Simulation summary

1. wurtzite beryllium monosulfide: TPSS calculated minimum vertical band gap 5.387 eV